r2SCAN gives Mg₃Al₂Se₆(0001) in R3̄m a γ_surf of 0.03 J m-2. an optimally tuned hybrid (PBE-based, with a spin-orbit correction) gives MgGeAs₂ in I4̄2d a calculated energy difference ΔEg between the smallest direct and fundamental band gaps using the optimally tuned (OT) hybrid of 0.00 eV.